DFT results

compound & case & theory & remark & result \\
\hline
RhCl(PF3)2* dissociation into RhCl(PF3)* and PF3* on Cl-precovered Rh(111) (6.4 Cl/nm²) & surface cell area 1.57 nm² & r2SCAN+rVV10//rev-vdW-DF2 & the same calculation in rev-vdW-DF2 missed its lab check on clean surfaces' barriers; the saddle has no imaginary mode on a rigid slab; any barrier to entering the layer is left out; the saddle is mainly another motion than the bond's breaking; the slab's lower magnetic state isn't used & energy of the transition state relative to the gas-phase reactant -0.70 eV \\
AlCl3 on Si(111) terminated by one Cl atom per surface Si atom & molecular adsorption, coverage 0.87 nm⁻² & HSE06-D3//r2SCAN+rVV10 & not checked against measurements & adsorption energy (against half a free Al2Cl6 molecule) 0.28 eV \\
wurtzite Al0.75Sc0.25N with In on 2.08% of the cation sites & stress-free, one quasi-random Al35Sc12InN48 cell, uniform polarization reversal through the layered hexagonal structure & r2SCAN+rVV10 & - & mean travel of the anions relative to the cations 1.109 Å; effective charge of an anion over its travel -3.00 e \\
amorphous InGaZnO4 & Ga atom (bonded to 4 O; 3.92 Å from the defect) at an O vacancy holding one H (charge -1; as H on metal; the missing O was bonded to 1 In, 1 Ga and 1 Zn; nearest metals Ga at 1.4 Å, In at 1.7 Å, Zn at 2.2 Å, Zn at 3.3 Å and In at 3.5 Å) & r²SCAN & such values missed their lab check; a learned potential made the glass; metals trap two of the electrons, and in HSE06 such forms are almost never as stable as charge +1 & quadrupole coupling C_Q of ⁷¹Ga 21.8 MHz; field-gradient asymmetry η 0.16 \\
gas-phase ion-pair formation e⁻ + Co(CO)2(NO)(OH2) → Co(CO)(NO)(OH2)⁻ (as loosely held pieces) + CO⁺ + e⁻ & - & B2GP-PLYP-D3(BJ)//ωB97X-D3(BJ) & not checked against measurements & thermochemical threshold energy at 0 K 14.26 eV \\
amorphous Al$_2$O$_3$ with 7.2 OH per 100 Å² of surface & reaction O-H* + Mo(PhEt)2 → O-Mo(PhEt)(PhEt·H)* (Mo(PhEt)2 = bis(ethylbenzene)molybdenum) at a full inhibitor layer of bis(dimethylamino)dimethylsilane (bound by SiMe2(NMe2)2 + H* → SiC4H12N* + C2H7N; 1.8 per nm²), supercell area of 1.11 nm² & HSE06-D3(BJ)//r2SCAN+rVV10 & not checked against measurements; a spectator ligand has slipped on or left its metal; an unconfirmed saddle; crowded by its periodic images; one patch of a glass that a learned potential made; the slab has a lower form & activation barrier (from the adsorbed state) 3.39 eV \\
amorphous Si3N4 with 4.3 NH2 and 4.3 NH per nm² & reaction [C5H7O2]* + MoO2Cl2 → Cl* + [C5H7O2]MoO2Cl at a full inhibitor layer of acetylacetone (enol) (bound by Hacac + NH2* → C5H7O2* + NH3; 3.4 per nm²), less one molecule per cell,, 1.16 nm² cell & HSE06-D3(BJ)//r2SCAN+rVV10 & not checked against measurements; its edge-sharing tetrahedra may be unusually reactive; one patch of a glass that a learned potential made; the slab has a lower form & transition-state energy (relative to the separated reactants) 1.78 eV; activation barrier (from the adsorbed state) 2.73 eV; reaction energy (from the separated reactants to the adsorbed products) -0.05 eV; reaction energy (from the separated reactants to the separated products) 0.08 eV \\
In-Ga-Zn oxide (amorphous, 4:1:1 metal atomic ratio) & H atom (neighbours Zn at 1.99 Å (which has 4 O), In at 2.21 Å (4 O); nearest O at 2.35 and 2.38 Å) with the most spin in its sphere at interstitial H (charge 0; as H on metal; nearest metals Zn at 2.0 Å, In at 2.2 Å, Zn at 2.6 Å, In at 2.8 Å and In at 3.1 Å) & HSE06 on r2SCAN geometries & a learned potential made the glass; the structure isn't a minimum in HSE06; this form is never the stable one in HSE06 & net s spin on the atom (in its PAW sphere) 0.295 electrons \\